Task: estimate the DFT (PBEsol) result for the (11-20) surface of TlGaPAs (space group No. 156) (6.1 Å film).
Answer: nearest-neighbor distance averaged over all atoms 2.444 Å, distance between the top and bottom atomic planes of the slab 4.860 Å and shortest interatomic distance 2.336 Å

Task: estimate the DFT (PBE) result for a (100) film of TiMoSi2 (about 8 Å thick (on the ordered crystal's own axes), with Ta for the outermost Ti).
Answer: nearest-neighbor distance averaged over all atoms 2.447 Å, vertical distance between the top and bottom atoms 6.130 Å and shortest interatomic distance between a substituted site and the remainder of the film 2.473 Å

Task: estimate the DFT (PBEsol) result for the (100) surface of MgZn2O3 (space group No. 5) (9.7 Å film).
Answer: nearest-neighbor distance averaged over all atoms 1.927 Å, distance between the top and bottom atomic planes of the slab 8.085 Å and shortest interatomic distance 1.852 Å

Task: estimate the DFT (PBEsol) result for the (010) surface of CoNiSi2 (space group No. 31) (5.2 Å film).
Answer: nearest-neighbor distance averaged over all atoms 2.260 Å, distance between the top and bottom atomic planes of the slab 4.316 Å and shortest interatomic distance 2.252 Å

Task: estimate the DFT (PBE) result for the (110) surface of Hf2CN (space group No. 123) (6.9 Å film).
Answer: nearest-neighbor distance averaged over all atoms 2.243 Å, distance between the top and bottom atomic planes of the slab 4.734 Å and shortest interatomic distance 2.174 Å

Q: What does DFT (PBEsol) give for the (001) surface of Ti2NbN3 (space group I4/mmm) (6.4 Å film)?
A: The nearest-neighbor distance averaged over all atoms is 2.075 Å, the distance between the top and bottom atomic planes of the slab is 4.470 Å and the shortest interatomic distance is 2.003 Å.

Q: What does DFT-LDA give for the (11-20) surface of WC-type MoP (8.0 Å film)?
A: The nearest-neighbor distance averaged over all atoms is 2.385 Å, the distance between the top and bottom atomic planes of the slab is 6.585 Å and the shortest interatomic distance is 2.356 Å.

Q: What does DFT (PBE) give for the (110) surface of full-Heusler Ni2MnSn (6.4 Å film)?
A: The nearest-neighbor distance averaged over all atoms is 2.554 Å, the distance between the top and bottom atomic planes of the slab is 4.694 Å and the shortest interatomic distance is 2.489 Å.